Calculated properties

| formula | symmetry | functional | calculated smallest direct band-gap energy E_g,dir [eV] | calculated density [g cm⁻³] | decomposition energy (negative if stable) [meV per atom] |
|---|---|---|---|---|---|
| Sr2Lu6O11 | C2/m | hybrid DFT (HSE06) | 5.34 | 8.71 | 36 |